ωB97M-V//ωB97X-D3(BJ) run on gaseous CF2, name: difluorocarbene finished: C 2p character of the excess-electron orbital in the relaxed anion = 81 %, F 2p character of the excess-electron orbital in the relaxed anion = 17 %, r_rms of the extra electron's orbital in the relaxed anion = 1.4 Å
ωB97M-V//ωB97X-D3(BJ) run on gaseous Ru(PhEt)(chd), name: (1,3-cyclohexadiene)(ethylbenzene)ruthenium (remark: the ion is at best metastable) finished: C 2p character of the excess-electron orbital in the relaxed anion = 73 %, Ru 4d character of the excess-electron orbital in the relaxed anion = 13 %, fraction of the relaxed anion's excess-electron orbital outside the occupied free-atom shells = 7 %, r_rms of the extra electron's orbital in the relaxed anion = 2.4 Å